Formula & Space group & Functional & Lowest optical phonon frequency at Γ (imaginary shown as negative) [1/cm] \\
\hline
Y$_2$PtZn & P4/mmm & HSE06 & 82.04 \\
AuSeO3 & P21/m & SevenNet-0 (machine-learned potential) & -112.2 \\